Computed values

GGA-PBEsol predicts that a substitutional O impurity at the N site in HfTiN (space group P3m1, no. 156) (1 of 9 replaced) has a substitution energy E_sub of -1.48 eV. HSEsol gives Hf2Zr3C2N3 (space group I4/mmm, no. 139) a theoretical band-gap energy of 0.00 eV. HSE12 predicts that a neutral missing Mo atom (next to 8 Mo) in Ta3Mo5 (space group Im-3m, no. 229) (supercell size: 32 atoms) has a D(E) averaged from about 0.4 eV below to about 0.4 eV above EF of 0.514 states/eV per atom. AM05 gives Ge substituting for Al in Ta3Ru4Al (space group P4/mmm) (1 in 4) a D(E) averaged from about 0.4 eV below to about 0.4 eV above EF of 0.586 states/eV per atom. r²SCAN gives platinum silicide (space group I4/mcm, no. 140) a D(E) averaged from about 0.2 eV below to about 0.2 eV above EF of 0.168 states/eV per atom. BEEF-vdW predicts that a neutral Sr self-interstitial in Sr2Ag2NiO2Se2 (space group I4/mmm, no. 139) (supercell size: 36 atoms) (remark: doubtful) has a D(E) averaged from about 0.4 eV below to about 0.4 eV above EF of 0.264 states/eV per atom and a net μ_spin per cell of 1.867 μ_B. r2SCAN+SOC predicts that the (110) surface of Ba2Sr8Mg (space group C2/m) (12.1 Å film) has an E_vac − EF of 2.42 eV. SevenNet-0 (machine-learned potential) predicts that a neutral Xe interstitial in Sc2AgSi2 (space group P4/mbm) (30-atom cell, from the pure elements) has an E_f of 8.15 eV. BEEF-vdW gives CaMg2P2O8 (space group P-3) (remark: doubtful) a direction-averaged hole mass mh (harmonic mean) of 4.329 m_0. GGA-PBEsol predicts that a neutral missing Zr atom (site 1 of 2) in Zr3Ti2N5 (space group I4/mmm, no. 139) (50-atom simulation cell, with respect to the elemental phases) (remark: doubtful) has an E_f of 3.65 eV. HSE gives the (100) face of ScPd7As2 (space group I4/mmm, no. 139) (4.0 Å thick film) (remark: doubtful: it includes the strain energy of another functional's geometry) a surface energy γ of 1.22 J/m². GGA-PBEsol predicts that a substitutional Al impurity at the Ge site in TiGeN2O (space group Cc, no. 9) (1 of 6 replaced) (remark: doubtful: the moment doesn't fit the electron count, so bands are partly filled on this k-mesh) has a theoretical largest energy gap near the Fermi level of 2.579 eV and a theoretical energy of the lowest unoccupied state relative to the highest occupied state of 0.000 eV. vdW-DF3-opt2 gives neutral Mg on the Au site (9-fold site) in SrMg6Au4 (space group P-6m2, no. 187) (33-atom simulation cell, with respect to the elemental phases) (remark: doubtful: it includes the strain energy of another functional's geometry) an E_f of 2.51 eV. HSE gives V substituting for Si in Cu2SiS3 (space group Cmc21) (1 in 6) a theoretical energy of the lowest unoccupied state relative to the highest occupied state of 0.795 eV, a net μ_spin per cell of 1 μ_B and a largest local spin magnetic moment μ_spin of 1.189 μ_B. r²SCAN gives a substitutional Li impurity at the Al site (11-fold site) in delta-Pd2Al3 (1 of 18 replaced) a unit cell dimension a of 4.208 Å, a cell parameter along the c axis of 5.185 Å, an average of the 11 shortest interatomic distances from the doping site of 2.800 Å and a per-atom volume change ΔV/V0 of 0.086 %. SCAN gives a neutral missing H atom in SrH4O2I2 (space group C2/m, no. 12) (27-atom simulation cell, with respect to the elemental phases) (remark: doubtful: it includes the strain energy of another functional's geometry) an E_f of 2.68 eV. GGA-PBEsol gives the (100) surface of Ag5Sn (space group Cmmm) (4.2 Å film) an E_vac − EF of 4.25 eV. LDA predicts that TiRu2Ni (space group P4/mmm, no. 123) has a D(E) averaged from about 0.4 eV below to about 0.4 eV above EF of 0.990 states/eV per atom. GGA-PBEsol predicts that a (010) film of CaPtGa2 (about 10 Å thick) has an E_vac − EF of 2.84 eV. GGA-PBEsol predicts that Zn3Cd3SnGe5As12 (space group P1, no. 1) has a ΔEf of -0.08 eV per atom. r²SCAN gives a substitutional Hf impurity at the Zn site in IGZO (space group R3m, no. 160) (1 of 4 replaced) a substitution energy E_sub of -1.89 eV. r2SCAN+D3(BJ) gives a neutral missing Sn atom (site 1 of 2) in Sn3SiO8 (space group Immm, no. 71) (36-atom simulation cell, with respect to the elemental phases) an E_f of 12.32 eV. HISS+SOC predicts that the (110) face of InGa2Sb3 (space group Cmc2_1, no. 36) (8.6 Å thick film) has an ionization energy of 5.07 eV. GGA-PBEsol gives neutral Sn on the Sc site in YScSn (space group P4/nmm, no. 129) (24-atom simulation cell, with respect to the elemental phases) an E_f of -0.14 eV.